Calculations on an isolated sheet of WSSe with r²SCAN yield a calculated bandgap energy of 1.75 eV.